Calculated properties

MgCdSSe in P3m1, (0001) plane strained biaxially by -1.5% by HSE06 hybrid DFT -> theoretical bandgap energy 2.3 eV